DFT results

Within DFT (r2SCAN), a Ga atom (bonded to 4 O; 3.77 Å from the defect) at an O vacancy (charge +2; the missing O was bonded to 1 In and 2 Zn; nearest metals In at 2.2 Å, Zn at 2.4 Å, Zn at 2.5 Å, Ga at 2.7 Å and Ga at 2.8 Å) in amorphous InGaZnO4 (remark: not checked against measurements; a learned potential made the glass; without the cell's charged background, about 0.2 eV higher per unit of positive charge; with the core hole its sign may differ) is found to have an initial-state Ga 1s core-level binding energy shift relative to the Ga average in the defect-free film of 0.55 eV and a defect-induced initial-state shift in the Ga 1s binding energy of the same atom of 0.17 eV.